{"compound": "amorphous In-Ga-Zn-O (In:Ga:Zn = 1:3:6)", "system": "O atom (bonded to 3 Ga; 3.13 Å from the defect) at an O vacancy (charge 0; the missing O was bonded to 1 Ga and 3 Zn; nearest metals Zn at 1.5 Å, Ga at 1.5 Å, Zn at 2.0 Å, Zn at 2.3 Å and Zn at 3.4 Å)", "method": "HSE06 on r2SCAN geometries", "remark": "such values missed their lab check; a learned potential made the glass", "C_Q (e²qQ/h) of ¹⁷O [MHz]": 5.58}
{"compound": "In-Zn-O in the amorphous phase (In:Zn at. ratio 1:3)", "system": "O atom (bonded to 1 In and 3 Zn at 1.95 to 2.22 Å), pristine, quenched model 1", "method": "HSE06 on r2SCAN geometries", "remark": "such values missed their lab check; a learned potential made the glass", "C_Q (e²qQ/h) of ¹⁷O [MHz]": 1.99}
{"compound": "In-Ga-O in the amorphous phase (In:Ga at. ratio 3:1)", "system": "O atom (bonded to 4 In; 2.78 Å from the defect) at an O vacancy (charge +2; the missing O was bonded to 2 In and 1 Ga; nearest metals In at 2.4 Å, In at 2.5 Å, Ga at 3.0 Å, In at 3.2 Å and Ga at 3.4 Å)", "method": "r²SCAN", "remark": "such values missed their lab check; a learned potential made the glass", "C_Q (e²qQ/h) of ¹⁷O [MHz]": -3.05, "quadrupolar asymmetry": 0.52}
{"compound": "a-InGaZnO4 at a low density of 5.24 g/cm³", "system": "O atom (bonded to 3 In and 1 Zn at 2.05 to 2.33 Å), pristine, quenched model 6", "method": "HSE06 on r2SCAN geometries", "remark": "such values missed their lab check; a learned potential made the glass; the sign means little, as η is near 1", "C_Q (e²qQ/h) of ¹⁷O [MHz]": 2.67}
{"compound": "amorphous In-Ga-Zn-O (In:Ga:Zn = 1:3:2)", "system": "O atom (bonded to 1 In, 1 Ga and 1 Zn at 1.81 to 2.09 Å), pristine, quenched model 4", "method": "HSE06 on r2SCAN geometries", "remark": "such values missed their lab check; a learned potential made the glass", "C_Q (e²qQ/h) of ¹⁷O [MHz]": 5.21}
{"compound": "Ga-Zn-O in the amorphous phase (Ga:Zn at. ratio 1:2)", "system": "O atom (bonded to 1 Ga and 2 Zn; 3.08 Å from the defect) at an O vacancy holding one H (charge +1; as H on metal; the missing O was bonded to 4 Zn; nearest metals Zn at 1.8 Å, Zn at 2.0 Å, Zn at 2.5 Å, Zn at 3.0 Å and Ga at 3.0 Å)", "method": "HSE06 on r2SCAN geometries", "remark": "such values missed their lab check; a learned potential made the glass", "C_Q (e²qQ/h) of ¹⁷O [MHz]": 5.05}
{"compound": "amorphous In-Ga-Zn-O (In:Ga:Zn = 3:1:1)", "system": "O atom (bonded to 3 In; 3.05 Å from the defect) at an O vacancy (charge +2; the missing O was bonded to 4 In; nearest metals In at 2.3 Å, In at 2.4 Å, In at 2.5 Å, In at 2.6 Å and In at 3.6 Å)", "method": "r²SCAN", "remark": "such values missed their lab check; a learned potential made the glass", "C_Q (e²qQ/h) of ¹⁷O [MHz]": 5.17, "quadrupolar asymmetry": 0.61}
{"compound": "amorphous In2O3 (a-In2O3)", "system": "O atom (bonded to 3 In; 2.95 Å from the defect) at an O vacancy (charge 0; the missing O was bonded to 3 In; nearest metals In at 1.5 Å, In at 2.0 Å, In at 2.3 Å, In at 3.4 Å and In at 3.6 Å)", "method": "HSE06 on r2SCAN geometries", "remark": "such values missed their lab check; a learned potential made the glass; it may ionize in a larger cell", "C_Q (e²qQ/h) of ¹⁷O [MHz]": 5.41}
{"compound": "In-Zn-O in the amorphous phase (In:Zn at. ratio 1:5)", "system": "O atom (bonded to 4 Zn; 2.82 Å from the defect) at interstitial H (charge -1; as a hydroxyl; nearest metals Zn at 2.4 Å, Zn at 2.5 Å, Zn at 2.5 Å, Zn at 2.5 Å and Zn at 2.6 Å)", "method": "LAK on r2SCAN geometries", "remark": "such values missed their lab check; a learned potential made the glass; it may ionize in a larger cell; metals trap two of the electrons, and in HSE06 such forms are almost never as stable as charge +1; the sign means little, as η is near 1", "C_Q (e²qQ/h) of ¹⁷O [MHz]": 2.37}
{"compound": "Ga-Zn-O in the amorphous phase (Ga:Zn at. ratio 2:1)", "system": "O atom (bonded to 3 Ga at 1.88 to 1.91 Å), pristine, quenched model 2", "method": "r²SCAN", "remark": "such values missed their lab check; a learned potential made the glass", "C_Q (e²qQ/h) of ¹⁷O [MHz]": 6.29, "quadrupolar asymmetry": 0.13}
{"compound": "amorphous In-Ga-Zn-O (In:Ga:Zn = 2:1:2)", "system": "O atom (bonded to 1 Ga and 3 Zn; 3.11 Å from the defect) at interstitial H (charge +1; as a hydroxyl; nearest metals Ga at 2.4 Å, In at 2.4 Å, In at 2.7 Å, Zn at 2.8 Å and Zn at 3.0 Å)", "method": "HSE06 on r2SCAN geometries", "remark": "such values missed their lab check; a learned potential made the glass", "C_Q (e²qQ/h) of ¹⁷O [MHz]": 1.72}
{"compound": "amorphous In-Ga-Zn-O (In:Ga:Zn = 10:1:1)", "system": "O atom (bonded to 4 In; 2.84 Å from the defect) at an O vacancy holding one H (charge -1; as H on metal; the missing O was bonded to 4 In; nearest metals In at 1.7 Å, In at 1.9 Å, In at 2.2 Å, In at 3.1 Å and In at 3.7 Å)", "method": "HSE06 on r2SCAN geometries", "remark": "such values missed their lab check; a learned potential made the glass; it may ionize in a larger cell; metals trap two of the electrons, and in HSE06 such forms are almost never as stable as charge +1", "C_Q (e²qQ/h) of ¹⁷O [MHz]": -1.48}